bare W(110) surface, (tert-butylimido)tris(dimethylamido)tantalum adsorbed on a full inhibitor layer of butanethiol (bound by BuSH → C4H9* + S* + ½ H2; 2.7 per nm²), in-plane cell area 1.48 nm² by transition-state theory on r2SCAN+rVV10 (remark: not checked against measurements; with estimated vibrations) -> Arrhenius activation energy of molecular desorption at 250 °C 0.81 eV, log10(ν_des / s⁻¹) for desorption of the intact molecule at 250 °C 19.8, 150 °C rate constant for desorption as the intact molecule, as log10(k/s⁻¹) 10.2, 250 °C rate constant for desorption as the intact molecule, as log10(k/s⁻¹) 12.0
anatase polymorph of TiO2 with 1 O-site vacancy and substitution of 2 Ti by B per 8 formula units, most stable of the configurations tested, unstressed, P1 space group by GGA-PBEsol (remark: not checked against measurements; the anatase cell is probably only metastable) -> computed energy gap 2.17 eV
non-crystalline SiO2 with 4.1 surface OH groups per square nanometer, reaction O-H* + Hf(OtBu)4 → O-Hf(OtBu)3* + tBuOH (Hf(OtBu)4 = tetrakis(tert-butoxo)hafnium) at a full inhibitor layer of (dimethylamino)trimethylsilane (bound by SiMe3(NMe2) + H* → SiC3H9* + C2H7N; 2.8 per nm²), less one molecule per cell,, in-plane cell area 1.45 nm² by r2SCAN+rVV10 (remark: one patch of a glass that a learned potential made; the slab has a lower form) -> Bader charge of the reacting H atom at the transition state 0.65 e, Bader charge of the reacting Hf atom at the transition state 2.66 e
Si-O bond-breaking step in wet etching of a silylated oxide or low-k film by aqueous OH⁻ (cluster model SiF3-OSi(CH3)3), 3 extra explicit H2O, [etchant] = 1 M, associative pathway by r2SCAN-D4/SMD//B3LYP-D4 (remark: this method missed its lab check; the change with temperature is unreliable) -> per-bond log10 TST rate (rate in s⁻¹) for 1 M etchant at T = 80 °C 3.3